Formula, Space group, Case, Functional, Density of states within about 0.2 eV of the Fermi level [states/eV per atom]
(111) L12 ytterbium trialuminide surface, -, 9.7 Å thick, hybrid DFT (HSE06), 0.568
RuN2, Pnnm, "(001) surface, 5.3 Å film", optPBE-vdW, 0.343
(110) cubic CaYAgAl surface, "F-43m, no. 216", 7.7 Å thick, DFT (PBEsol), 0.829
(110) cubic ScHfIrPd surface, "F-43m, no. 216", 11.5 Å thick, vdW-DF-C09, 0.609
tetragonal Ti4FeZn, "P4/mmm, no. 123", -, OFR2, 0.644
(110) tetragonal Pt3Cu surface, "P4/mmm, no. 123", 5.8 Å thick, DFT (PBEsol), 1.421
(001) monoclinic Ag2Zn8Ga surface, "C2/m, no. 12", 12.7 Å thick, DFT (r2SCAN), 0.259
(100) monoclinic Au8Al surface, "C2/m, no. 12", 17.6 Å thick, DFT (r2SCAN), 0.298